{"compound": "amorphous InGaZnO4 of low density (5.53 g/cm³)", "system": "In atom (bonded to 5 O at 2.04 to 2.29 Å), defect-free, quenched sample 2", "method": "LAK on r2SCAN geometries", "remark": "such values missed their lab check, which had only other elements; a learned potential made the glass", "¹¹⁵In quadrupole coupling C_Q (eQV_zz/h) [MHz]": 370}